| Formula | Symmetry | System | Method | Result |
|---|---|---|---|---|
| ordered In0.5Ga0.25Al0.25N | P-42m | ε_biax = -1% in the (001) plane | GFN1-xTB (tight binding) | E(ε) − E(0) 0.980 meV atom⁻¹; ⟨σ∥⟩ (tension positive) -1.104 GPa |
| InAl3Sb4 | P3m1 | +1% biaxial strain in the (11-20) plane | DFT-r2SCAN | E(ε) − E(0) 2.084 meV atom⁻¹; ⟨σ∥⟩ (tension positive) 1.075 GPa |
| SrO2 | Cmcm | -1% biaxial strain in the (001) plane | DFT-PBEsol | E(ε) − E(0) 1.521 meV atom⁻¹; ⟨σ∥⟩ (tension positive) -1.475 GPa |
| α-Zn2V2O7 | - | -1.5% [001] uniaxial strain | SevenNet-0+D3(BJ) (machine-learned potential) | E(ε) − E(0) 0.866 meV atom⁻¹; σ (uniaxial, tension positive) -1.352 GPa |